Computed values

the tantalum cobalt boride TaCo<sub>4</sub>B<sub>2</sub> [Cmmm] was studied in DFT-r2SCAN, where its EFG V<sub>zz</sub> (Ta) equals -14.7 ×10²¹ V/m², its EFG asymmetry (Ta) equals 0.04, its absolute value of eQV_zz/h at the tantalum nucleus equals 1127 MHz, its highest NQR transition frequency for Ta equals 241 MHz, its EFG V<sub>zz</sub> (B) equals -0.33 ×10²¹ V/m² and its EFG asymmetry (B) equals 0.26.
the Mn-Pt-Zn compound MnPt<sub>3</sub>Zn<sub>4</sub> [I4/mmm] was studied in DFT-r2SCAN, where its average volume per atom equals 14.2 Å³/atom.
Within DFT-r2SCAN, Ti4Zn3Ga [Pmmm] is found to have a bulk elastic modulus of 117 GPa.
C12H18F4O6 [P21212] was studied in r²SCAN+rVV10 shifted to the HSE06 gap, where its refractive index n along [100] at λ = 589 nm equals 1.54, its refractive index along the b axis at 589 nm equals 1.52 and its refractive index n<sub>c</sub> at 589 nm equals 1.54.
MnNi5Sb [P4/mmm] was studied in DFT-r2SCAN, where its optical absorption per unit volume of a small spherical particle in water between 400 and 700 nm equals 15 μm²/μm³ and its optical absorption per unit volume of a small spherical particle in water between 700 and 1350 nm equals 3.4 μm²/μm³.
Within DFT-r2SCAN, the Ca-Rh compound CaRh<sub>2</sub> [P6<sub>3</sub>/mmc] is found to have a 4d orbital population per Rh atom (occupied states) of 8.5 and a normalized first moment of the occupied Rh 4d projected density of states about E<sub>F</sub> of -2.34 eV.
Within DFT-r2SCAN, the Ca-Ir-In-Sn compound CaIrInSn [Amm2] is found to have an average volume per atom of 22.3 Å³/atom.
Tl2SrPuSe4 [P2/m] was studied in r²SCAN+rVV10, where its hull distance equals 34 meV atom⁻¹, its cohesion energy equals 4.01 eV atom⁻¹, its D<sub>calc</sub> equals 7.24 g/cm3 and its formation enthalpy with spin-orbit coupling equals -1.330 eV atom⁻¹.
Within DFT-r2SCAN, YSc2MgPd4 [R-3m] is found to have a minimum scandium–palladium bond distance d<sub>min</sub> of 2.75 Å, a minimum magnesium–palladium bond distance d<sub>min</sub> of 2.77 Å and a minimum yttrium–palladium bond distance d<sub>min</sub> of 2.89 Å.
Within DFT-r2SCAN, the Zr-Co-Ir compound Zr<sub>6</sub>Co<sub>2</sub>Ir [Immm] is found to have a Re ε<sub>r</sub> at 633 nm wavelength of 2.5 and an imaginary permittivity ε″ at 633 nm of 28.
Within DFT-r2SCAN, lead sesquioxide [Pnma] is found to have an electron effective mass along a of 1.6 mₑ, an electron effective mass m<sub>e</sub>* along the c direction of 2.2 mₑ and a m<sub>e</sub>* along b of 2.6 mₑ.
Within DFT-r2SCAN, Y2BiRuO8 [Cmmm] is found to have an average volume per atom of 13.6 Å³/atom.